DFT results

With r2SCAN meta-GGA, we obtain for Cu3(PO4)2 in P-1 a net magnetic moment of 0.00 μB per atom.